First-principles data

ωB97X-D3(BJ) gives gaseous CdBr⁺ (singlet, cation of: cadmium monobromide) a Hirshfeld atomic charge of Cd of 1.02 e and a Hirshfeld atomic charge of Br of -0.02 e.
ωB97X-D3(BJ) predicts that gaseous Cd(OH)⁺ (singlet, cation of: hydroxocadmium) has a Hirshfeld atomic charge of Cd of 1.14 e and a Hirshfeld charge on the OH ligand of -0.14 e.
ωB97X-D3(BJ) gives gaseous CdCl2⁺ (doublet, cation of: cadmium dichloride) a Hirshfeld atomic charge of Cd of 0.81 e, a lowest Cl Hirshfeld atomic charge of -0.15 e, a Hirshfeld charge of the most positive chlorine atom of 0.35 e, a Hirshfeld spin population on the Cd atom of 0.02, a lowest Hirshfeld spin population among the chlorine atoms of 0.01 and a highest Cl Hirshfeld spin population of 0.97.
ωB97X-D3(BJ) predicts that gaseous Cd(OH) (name: hydroxocadmium) has a Hirshfeld atomic charge of Cd of 0.35 e, a Hirshfeld charge on the OH ligand of -0.35 e, a Hirshfeld spin population on the Cd atom of 0.81 and a Hirshfeld ρ_s(OH ligand) of 0.19.
ωB97X-D3(BJ) gives gaseous CdS⁺ (doublet, cation of: cadmium monosulfide) a Hirshfeld atomic charge of Cd of 0.95 e, a Hirshfeld atomic charge of S of 0.05 e, a Hirshfeld spin population on the Cd atom of 0.01 and a Hirshfeld spin population on the S atom of 0.99.
ωB97X-D3(BJ) predicts that gaseous CdS (name: cadmium monosulfide) has a Hirshfeld atomic charge of Cd of 0.48 e and a Hirshfeld atomic charge of S of -0.48 e.